* K3Au2I (space group P4/mmm): SevenNet-0 (machine-learned potential) arithmetic mean of the Voigt and Reuss shear moduli 7.38 GPa, Young's modulus E in the Hill approximation 18.95 GPa, elastic modulus C11 27.10 GPa, elastic modulus C12 7.37 GPa, elastic modulus C13 9.62 GPa, elastic modulus C33 24.19 GPa